{"compound": "surface reaction CH3C(C)CH3_ads → CH3C(C)CH2_ads + H_ads on single-crystal Ru(0001)", "method": "optB88-vdW//rev-vdW-DF2", "remark": "the same calculation in rev-vdW-DF2 missed its lab check", "barrier height from the adsorbed reactant to the transition state [eV]": 0.83}
{"compound": "the reaction Mo(C2H5)Br3* → Mo(C2H4)Br3* + H* on Mo(110)", "method": "optB88-vdW//rev-vdW-DF2", "remark": "the same calculation in rev-vdW-DF2 missed its lab check", "barrier height from the adsorbed reactant to the transition state [eV]": 0.68}